DFT results

Task: estimate the DFT-HSE06 result for the (Al_Hf–Ti_Hf) defect complex in ferroelectric orthorhombic HfO2 (charge 0, spin 1/2, about C1 symmetry, nucleus: Hf with 7 O at 2.02 to 2.26 Å, 2.23 Å from the atom with the most spin) (remark: a lower, rearranged state exists; the electron may be partly the host's own; the isotropic part lacks core polarization).
Answer: principal component of A(¹⁷⁷Hf) with the smallest absolute value -10.3 MHz, ¹⁷⁷Hf A-tensor eigenvalue of intermediate magnitude -10.6 MHz and hafnium-177 hyperfine interaction tensor eigenvalue farthest from zero -11.4 MHz